Calculated properties

crystal, symmetry, system, functional, remark, result
Sc₂BiS, #166, -, PBEsol, -, density of states within about 0.4 eV of the Fermi energy 0.611 states/eV per atom
(112̄0)-oriented Mg₂CdHgSe₄ surface, #156, 8.6 Å thick layer, HSE06, -, computed minimum direct band gap 2.422 eV
NaBaScSi₂O₇, #11, "neutral missing oxygen atom (site 3 of 5), 24 atoms per supercell", HSE06, -, maximum displacement of a host atom from its unrelaxed position 0.202 Å
(112̄0)-oriented ScPo surface, #194, 6.0 Å thick layer, LDA, -, E_vac − E_F 3.5 eV
La2CuZnSi2, P-6m2, "neutral Si vacancy (next to 3 Zn), 24-atom cell", TM, -, density of states within about 0.4 eV of the Fermi energy 0.759 states/eV per atom
In₂GaAlTe₄, #121, "neutral tellurium-on-gallium antisite defect, 32-atom supercell, referenced to the pure elements", PET-OMat-S (machine-learned potential), -, defect formation enthalpy ΔH_f 2.0 eV
Lu6AsS4, Cmcm, -, HSE06, -, E_f -1.7 eV per atom
WMo3S7Te, Pm, "Nb substituting for Mo (site 2 of 3), 1 in 12", r2SCAN+D3(BJ), -, substitution energy -0.6 eV
InGa₅AlSb₇, #8, "neutral missing antimony atom (site 7 of 7), 28 atoms per supercell", HSE06, -, computed energy separation between the highest filled and lowest empty states 0.000 eV
SrPd2Al, R-3m, "(10-10) surface, 10.0 Å film", optB88-vdW, -, E_vac − E_F 3.5 eV
InNbO₃, #148, -, rVV10, -, computed minimum direct band gap 1.443 eV
BaPbCa₂Te₄, #123, -, HSE06, -, computed band gap 1.8 eV
Zr4SnSe5Te5, P3m1, "neutral Se vacancy (site 1 of 5), 45-atom cell, from the pure elements", SevenNet-0 (machine-learned potential), doubtful: it includes the strain energy of another functional's geometry, defect formation enthalpy ΔH_f 2.6 eV
Mg2Pd3Sn, P-3m1, "(10-10) surface, 11.7 Å film", MS0, -, density of states within about 0.2 eV of the Fermi energy 0.367 states/eV per atom
Cu3Au-type PtNi₃, -, "magnesium dopant on a platinum site, 1/8 substitution", PBEsol+DMFT, -, maximum dynamically screened moment of a d shell in the paramagnetic state 0.316 Bohr magnetons; maximum short-time (τ = 0) d-shell moment 1.052 Bohr magnetons
Zr4CuAs, P4/mcc, -, GAM, -, density of states within about 0.4 eV of the Fermi energy 0.926 states/eV per atom
Ba₃Ge₂Si₂, #71, -, HISS, -, density of states within about 0.4 eV of the Fermi energy 0.418 states/eV per atom
chalcopyrite CuAlTe₂, -, "palladium dopant on an aluminum site, 1/8 substitution", MACE-MPA-0+D3(BJ) (machine-learned potential), -, substitution energy 1.2 eV
(112̄0)-oriented AlB₂ surface, #191, 9.0 Å thick layer, WC, -, density of states within about 0.2 eV of the Fermi energy 0.207 states/eV per atom
(100)-oriented NbFeNi₂ surface, #139, 3.6 Å thick layer, HSE06, doubtful: it includes the strain energy of another functional's geometry, E_surf 2.3 J m-2
LiLa₂FeO₆, #148, -, DD-RSH-CAM, not the ground state, computed max. energy gap near E_F 1.747 eV; computed energy separation between the highest filled and lowest empty states 1.747 eV; max. atomic spin moment m_s 3.486 Bohr magnetons
MgHfSn₂, #166, -, PET-OMAD-S (machine-learned potential), -, lowest zone-center optical phonon frequency (negative if imaginary) 66.17 cm^-1
Sn₃Ge₅SeTe₇, #1, "phosphorus dopant on a tellurium site (site 2 of 7), 1/14 substitution", HSE06, -, computed max. energy gap near E_F 0.284 eV; computed energy separation between the highest filled and lowest empty states 0.000 eV
(100)-oriented IrAu₂Zn₅ surface, #139, 10.0 Å thick layer, HSE06, -, computed band gap 0.0 eV
SnGe4, Imma, -, r²SCAN, -, density of states within about 0.4 eV of the Fermi energy 0.045 states/eV per atom
Rh₂ZnSn₄, #166, -, TM, -, density of states within about 0.4 eV of the Fermi energy 0.436 states/eV per atom
antifluorite Mg₂C, -, "tungsten dopant on a magnesium site, 1/32 substitution", r²SCAN, -, substitution energy 3.6 eV
Hf₂Zr₃C₅, #12, "oxygen dopant on a carbon site (next to 4 Hf and 2 Zr), 1/15 substitution", v2-sregTM, -, density of states within about 0.4 eV of the Fermi energy 0.155 states/eV per atom
Ti3CuAl8, Imm2, "neutral Ti vacancy (site 2 of 3), 24-atom cell", PBEsol, -, density of states within about 0.4 eV of the Fermi energy 0.499 states/eV per atom
CePtZn, #62, -, PET-OMat-S (machine-learned potential), -, bulk elastic modulus 91 GPa
(101)-oriented Ag₄Al surface, #87, 10.2 Å thick layer, r²SCAN, -, E_surf 1.1 J m-2
cubic perovskite SrFeO₃, -, "zirconium dopant on a strontium site, 12.5% Zr substitution", r²SCAN, -, a 3.836 Å; per-atom volume change ΔV/V_0 0.738 %